DFT results

According to ωB97X-D3(BJ), gaseous Cr(OAc)3⁺ (triplet, cation of: tris(acetato)chromium) has a net Hirshfeld charge on the Cr atom of 0.80 e, a least positive Hirshfeld charge on one acetato ligand of 0.05 e, a most positive Hirshfeld charge on one acetato ligand of 0.07 e, a net Hirshfeld spin population at the Cr site of 2.03, a lowest Hirshfeld spin population on one acetato ligand of -0.04 and a highest Hirshfeld spin population on one acetato ligand of 0.04.